Q: What does r2SCAN+rVV10 give for a neutral Mn vacancy in MnO in R-3m (28-atom cell)?
A: The net spin magnetic moment per cell is 3 Bohr magnetons and the largest on-site spin moment is 4.175 Bohr magnetons.

Q: What does DFT (PBEsol) give for the (10-10) surface of CoCu in P-3m1, trigonal (film 4.3 angstroms in thickness)?
A: The net spin moment is 0.84 μ_B/atom.

Task: estimate the DFT (LDA) result for the (100) surface of ZrTiGe2Si2 in C2, monoclinic (film 8.7 angstroms in thickness) (remark: doubtful: it includes the strain energy of another functional's geometry).
Answer: E_surf 1.68 J/m^2

Task: estimate the BLYP result for a neutral O monovacancy (V_O) (site 1 of 4) in LiGeNbO5 in Pnma, orthorhombic (pure-element reservoirs, 32-atom supercell) (remark: doubtful: it includes the strain energy of another functional's geometry).
Answer: defect formation energy 2.84 eV

Task: estimate the DFT (PBEsol) result for a neutral Ru monovacancy (V_Ru) in B2 RuGa in Pm-3m, cubic (32-atom supercell).
Answer: DOS within ~0.4 eV of EF 0.761 states/eV per atom

Q: What does rev-vdW-DF2 give for L12 LaSn3 in Pm-3m, cubic (remark: doubtful)?
A: The DOS within ~0.4 eV of EF is 0.524 states/eV per atom.

Q: What does DFT (LDA) give for the (110) surface of MgAg in Pm-3m, cubic (film 9.1 angstroms in thickness)?
A: The avg. NN distance rNN is 2.784 Å, the separation of the film's two opposite outermost atomic planes is 7.195 Å and the minimum atomic pair distance r_min is 2.750 Å.

Q: What does SevenNet-l3i5 (machine-learned potential) give for MgZnCdO3 in Cm, monoclinic?
A: The GH is 31.74 GPa, the Young's modulus (Voigt–Reuss–Hill average) is 86.95 GPa, the highest Γ-point phonon frequency of the simulation cell is 555.8 cm⁻¹, the alloy formation enthalpy from the P3m1 parent compounds MgZn2O3 and MgCd2O3 is 1.218 meV/atom, the Hill-averaged Poisson ratio is 0.369 and the longitudinal sound speed in the polycrystalline material is 5.529 km s⁻¹.

Task: estimate the DFT (PBEsol) result for Mn3Si in Fm-3m (remark: doubtful).
Answer: net spin moment 0.27 μ_B/atom

Task: estimate the DFT (PBE) result for a sheet of Hf2ZrS6 in R-3 (2 layers).
Answer: EA 5.27 eV

Q: What does DFT (r2SCAN) give for a neutral Ti monovacancy (V_Ti) in TiTaW in Imma, orthorhombic (pure-element reservoirs, 36-atom supercell) (remark: doubtful: it includes the strain energy of another functional's geometry)?
A: The defect formation energy is 2.47 eV.

Task: estimate the DFT (PBEsol) result for the (010) surface of Pb3GeSn2 in Imm2 (13.9 Å film).
Answer: electron work function 4.28 eV

Q: What does DFT (PBEsol) give for Si substituting for N (site 4 of 4) in Hf3Zr3N4O6 in Cm (1 in 8) (remark: doubtful)?
A: The net spin magnetic moment per cell is 0.339 Bohr magnetons and the largest on-site spin moment is 0.042 Bohr magnetons.

Task: estimate the DFT (PBE) result for the (100) surface of cotunnite-type CaH2 in Pnma, orthorhombic (film 8.9 angstroms in thickness).
Answer: IP 5.43 eV

Q: What does DFT (LDA) give for a neutral Se-on-Pd antisite defect (Se_Pd) (next to 6 Te) in Pd2Te2SeS in P3m1, trigonal (36-atom supercell)?
A: The DOS within ~0.4 eV of EF is 0.456 states/eV per atom.

Q: What does DFT (PBEsol) give for an atomically thin sheet of ZrSn2S6?
A: The IP is 6.61 eV.

Task: estimate the DFT (r2SCAN) result for a neutral P-on-Ga antisite defect (P_Ga) in GaBP2 in R3m, rhombohedral (pure-element reservoirs, 28-atom supercell).
Answer: defect formation energy 1.76 eV

Q: What does DFT (PBE) give for the (11-20) surface of In2AlP2As in P3m1 (6.2 Å film)?
A: The E_surf is 0.59 J/m^2.

Task: estimate the DFT (PBEsol) result for a neutral As vacancy in CuPt-ordered Ga2AsSb in R3m (28-atom cell).
Answer: DOS within ~0.4 eV of EF 0.235 states/eV per atom

Task: estimate the DFT (PBEsol) result for the (001) surface of orthorhombic NiGe (film 11.7 angstroms in thickness) (remark: doubtful: it includes the strain energy of another functional's geometry).
Answer: E_surf 1.65 J/m^2

Q: What does DFT (r2SCAN) give for the (10-11) surface of Ni2Cu3 in R-3m, rhombohedral (film 8.6 angstroms in thickness)?
A: The DOS within ~0.2 eV of EF is 0.816 states/eV per atom.

Task: estimate the vdW-DF-cx result for Fe substituting for V in HfVTe4 in P2/m (1 in 4).
Answer: DOS within ~0.4 eV of EF 0.617 states/eV per atom, spin polarization P close to the Fermi level 21.10 %, net spin magnetic moment per cell 6.13 Bohr magnetons and largest on-site spin moment 1.948 Bohr magnetons

Task: estimate the WC result for the (110) surface of CsCl-type AgSc (film 9.6 angstroms in thickness) (remark: doubtful: it includes the strain energy of another functional's geometry).
Answer: E_surf 1.40 J/m^2

Q: What does DFT (PBEsol) give for In-site Hg (Hg_In) (site 1 of 2) in ZnIn2Se4 in I-4, tetragonal (sublattice concentration 1/10)?
A: The a-axis lattice constant is 5.676 Å, the lattice constant c is 11.45 Å, the mean dopant-site bond length (CN = 4) is 2.648 Å and the volume change per atom is -0.586 %.

When MnCoSb (F-43m) is measured, the saturation moment per atom is 1.33 μB (C1b).
Q: What does DFT (PBE) give for half-Heusler MnCoSb in F-43m, cubic?
A: The net spin moment is 1.00 μ_B/atom.

Task: estimate the DFT (PBE) result for P-site Ge (Ge_P) in NaSnP in Cmc2_1, orthorhombic ((10-10) biaxial strain ε∥ = +1% (ordered-cell indexing), 1 of 8 sublattice sites) (remark: doubtful).
Answer: net spin magnetic moment per cell 0.467 Bohr magnetons and largest on-site spin moment 0.059 Bohr magnetons

Q: What does DFT (LDA) give for the (010) surface of TaV2W3 in Cmmm (6.7 Å film)?
A: The DOS within ~0.2 eV of EF is 1.023 states/eV per atom.

Q: What does MACE-MPA-0 (machine-learned potential) give for TiNbSi4 in Amm2?
A: The volume is 14.6 Å³/atom.

Task: estimate the PET-MAD-S 1.6 (machine-learned potential) result for half-Heusler HfPtGe.
Answer: bulk modulus B0 155 GPa

Task: estimate the MACE-MPA-0 (machine-learned potential) result for a neutral O monovacancy (V_O) (site 1 of 3) in LaYO3 in Cm, monoclinic ((10-10) biaxial strain ε = +4.5%, 30-atom cell, relative to the pure elements).
Answer: defect formation energy 5.79 eV

Task: estimate the DFT (PBE) result for LaPtGe in I41md.
Answer: heat of formation -1.09 eV/atom

Task: estimate the TPSS result for Nb-site Ga (Ga_Nb) in NbC in F-43m, cubic (sublattice concentration 1/16).
Answer: DOS within ~0.4 eV of EF 0.473 states/eV per atom